Computed values

PET-OMat-S (machine-learned potential) gives rhombohedral BaScSe2 (space group R-3m) an elastic constant C44 of 43.52 GPa, a Poisson's ratio (Hill average) of 0.271, a longitudinal speed of sound in a polycrystal of 4.216 km/s, a transverse speed of sound in a polycrystal of 2.364 km/s and an elastic Debye temperature of 260.2 K.
GFN1-xTB (tight binding) gives rhombohedral Ga4AlP3As2 (space group R3m) an elastic constant C44 of 30.91 GPa, a Poisson's ratio (Hill average) of 0.271, a Vickers hardness (empirical estimate) of 5.293 GPa, a longitudinal speed of sound in a polycrystal of 5.266 km/s, a transverse speed of sound in a polycrystal of 2.954 km/s and an elastic Debye temperature of 345.8 K.
PET-OMat-S+D3(BJ) (machine-learned potential) predicts that tetragonal MgAg2SiS4 (space group I-42m) has an elastic constant C44 of 20.26 GPa, a Poisson's ratio (Hill average) of 0.384, a longitudinal speed of sound in a polycrystal of 4.728 km/s, a transverse speed of sound in a polycrystal of 2.053 km/s and an elastic Debye temperature of 249.6 K.
DFT (PBEsol) gives TiNiCuZn (space group F-43m) an elastic constant C44 of 97.42 GPa, a Drude plasma energy (mean over directions) of 3.988 eV, a resistivity times mean free path, ρλ (mean over directions) of 9.960 10⁻¹⁶ Ω m², a Poisson's ratio (Hill average) of 0.347, a longitudinal speed of sound in a polycrystal of 5.520 km/s and a transverse speed of sound in a polycrystal of 2.672 km/s.
PET-OMat-S (machine-learned potential) predicts that hexagonal Nb3AsP2 (space group P-6m2) has an elastic constant C44 of 168.5 GPa, a Poisson's ratio (Hill average) of 0.242, a longitudinal speed of sound in a polycrystal of 6.853 km/s, a transverse speed of sound in a polycrystal of 3.998 km/s and an elastic Debye temperature of 516.3 K.
PET-MAD-S 1.6 (machine-learned potential) predicts that tetragonal La3ZnIn2 (space group P4/mmm) has an elastic constant C44 of 25.91 GPa, a Poisson's ratio (Hill average) of 0.354, a longitudinal speed of sound in a polycrystal of 2.945 km/s, a transverse speed of sound in a polycrystal of 1.401 km/s and an elastic Debye temperature of 153.1 K.
MACE-MPA-0 (machine-learned potential) predicts that rhombohedral Cd2Mg5O7 (space group R3m) has an elastic constant C44 of 21.01 GPa, a Poisson's ratio (Hill average) of 0.350, a longitudinal speed of sound in a polycrystal of 5.876 km/s, a transverse speed of sound in a polycrystal of 2.821 km/s and an elastic Debye temperature of 396.9 K.
DFT (PBEsol) predicts that Hg2Cd3S4Se (space group R3m) has an elastic constant C44 of 14.07 GPa, a Poisson's ratio (Hill average) of 0.374, a longitudinal speed of sound in a polycrystal of 3.617 km/s, a transverse speed of sound in a polycrystal of 1.624 km/s and an elastic Debye temperature of 185.0 K.